First-principles data

When O vacancy near the amorphous SiO2/amorphous InGaZnO4 interface (model 2) (1.8 Å into the amorphous SiO2 from interface 1, total charge 0, reaction: Si-Si + a free H atom → Si• + H-Si, or a bridge of H) is calculated with LC-ωPBE (remark: one path at one site in one model; may include a change elsewhere in the stack; not checked against measurements), the energy of the initial state relative to the neutral site alone and a free H atom is 0.18 eV, the energy of the transition state relative to the neutral site alone and a free H atom is 0.25 eV and the energy of the final state relative to the neutral site alone and a free H atom is -2.40 eV.